Simulation summary

With r²SCAN, we obtain for a neutral Ir-on-Ni antisite defect in IrNiSi (P4/nmm, tetragonal) (24-atom cell, chemical potentials of the pure elements) an E$_{form}$ of 0.58 eV.
With HSE, we obtain for W substituting for Mg in MgCu2SiS4 (Pmn21) (1 in 4) a cell length a of 7.490 Å, a unit cell dimension b of 6.525 Å, a cell parameter along the c axis of 6.158 Å, a mean distance between the dopant and its 4 nearest neighbours of 2.379 Å and a change in cell volume per atom of -0.867 %.
With r2SCAN+SOC, we obtain for a neutral Sc-on-Au antisite (site 1 of 2) in Sc5Au4In (P4/mmm) (40-atom cell, from the pure elements) (remark: doubtful: it includes the strain energy of another functional's geometry) an E$_{form}$ of 1.86 eV.
With HSE12, we obtain for a S-on-P substitution in In$_{4}$NP$_{2}$As (Pmm2, orthorhombic) (on 1 of 8 sublattice sites) an electronic DOS in a window of about ±0.4 eV centered on the Fermi energy of 0.085 states/eV per atom.
With HSE, we obtain for the (100) surface of Y4ZnGa3 (Imm2) (9.9 Å film) a work function of 3.19 eV.
Calculations on Mn substituting for V in α-V2O5 (Pmmn) (1 in 8) with GGA-PBEsol yield an energy of substitution of 3.70 eV.
Calculations on a sheet of NbTe5 (Cmcm) (2 layers) with HSE06+D3(BJ) yield an electronic DOS in a window of about ±0.2 eV centered on the Fermi energy of 0.328 states/eV per atom.
With GGA-PBEsol, we obtain for a (10-10)-oriented Mg$_{3}$RhPt$_{2}$ surface (P-3m1, trigonal) (7.6 Å thin film) an E$_{surf}$ of 1.90 J/m^2.
With PET-OMat-S (machine-learned potential), we obtain for the (11-20) surface of BaCo2F6 (P-31m) (8.0 Å film) an E$_{surf}$ of 0.49 J/m^2.
With DD-RSH-CAM, we obtain for an As-on-Se substitution (site 2 of 2) in ZnIn$_{2}$S$_{2}$Se$_{2}$ (P1, triclinic) (on 1 of 10 sublattice sites) a calculated widest gap in the density of states around E$_{F}$ of 1.745 eV, a calculated gap between the highest occupied and lowest unoccupied levels of 1.745 eV, a total spin magnetic moment of the cell of 1 μB and a largest on-site spin moment of 0.439 μB.
With HSE, we obtain for Ga substituting for Hg in HgWO4 (C2/c) (1 in 4) a calculated widest gap in the density of states around E$_{F}$ of 3.424 eV and a calculated gap between the highest occupied and lowest unoccupied levels of 0.000 eV.
With vdW-DF3-opt2, we obtain for a neutral As-site vacancy in YAsTe (P4/nmm, tetragonal) (48-site supercell) an electronic DOS in a window of about ±0.4 eV centered on the Fermi energy of 0.356 states/eV per atom.
Calculations on Cd$_{8}$O$_{2}$SeS$_{5}$ (Pm, monoclinic) with r²SCAN yield a heat of formation of -0.87 eV atom⁻¹.
With vdW-DF3-opt1, we obtain for a neutral Ru-site vacancy in ZrRu$_{2}$Sn (P4/mmm, tetragonal) (32-atom cell, chemical potentials of the pure elements) an E$_{form}$ of 1.36 eV.
Calculations on SrAuAg (Pnma, orthorhombic) with r²SCAN yield a cell length a of 7.590 Å, a unit cell dimension b of 4.728 Å, a cell parameter along the c axis of 8.328 Å, a crystal density of 8.722 g/cm³, a mean NN distance of 2.951 Å and a separation of the closest pair of atoms of 2.795 Å.
Calculations on an atomically thin sheet of InSe$_{2}$ (C2/m, monoclinic) (3-layer) with HSE06+D3 yield a mean NN distance of 2.542 Å, a vertical distance between the top and bottom atoms of 30.17 Å and a mean layer spacing of 11.08 Å.